{"formula": "Cs₂LiI₃", "sg": "No. 63", "xc": "r²SCAN+rVV10", "heat of formation [eV per atom]": -1.7}
{"formula": "Ga4HfO8", "sg": "C2/m", "xc": "HSE06", "heat of formation [eV per atom]": -2.3}
{"formula": "ReP", "sg": "No. 198", "xc": "PBE", "heat of formation [eV per atom]": -0.3}
{"formula": "NaSrP", "sg": "P-62m", "xc": "r²SCAN+rVV10", "heat of formation [eV per atom]": -1.0}
{"formula": "KGdGeS₄", "sg": "No. 4", "xc": "r2SCAN", "heat of formation [eV per atom]": -1.5}
{"formula": "GdWO₃N", "sg": "No. 9", "xc": "r²SCAN+rVV10", "heat of formation [eV per atom]": -2.6}
{"formula": "LiTcIr₂", "sg": "No. 187", "xc": "r2SCAN", "heat of formation [eV per atom]": -0.2}
{"formula": "ordered VBr₂.₅Cl₀.₅", "sg": "No. 8", "xc": "r²SCAN+U+rVV10", "heat of formation [eV per atom]": -1.1}